Simulation summary

According to r²SCAN, Tl2Ba2HfNb2O10 (space group No. 63) has a D_calc of 7.68 g/cm3, an E_compound − E_competing phases of 2 meV/atom and a cohesive energy of 6.14 eV/atom.
At the G₀W₀@r2SCAN level, LiNbSeS (space group No. 186) (start: r²SCAN) shows a lowest direct QP gap from one-shot GW starting from r2SCAN of 1.86 eV and a lowest direct bandgap relative to the fundamental bandgap (one-shot GW from r2SCAN) of 0.71 eV.
At the r²SCAN level, Co3ZnN (space group Pm-3m) shows a largest atom-resolved magnetic moment of 1.18 Bohr magnetons, a μ0M of 0.81 T, an abs(P(EF)) of 35 % and a magnetic energy difference ΔE = E_other − EFM (lowest-energy other order) of 42 meV per magnetic atom.
At the r2SCAN+rVV10 level, orthorhombic copper germanate shows an E_form of -1.4 eV/atom.